DFT results

| formula | symmetry | functional | average volume per atom [Å³/atom] |
|---|---|---|---|
| InGaAl4As6 | P3m1 | PET-MAD-S 1.6 (machine-learned potential) | 24 |
| orthorhombic Ti2Co2Al | Immm, no. 71 | HSE12s | 13 |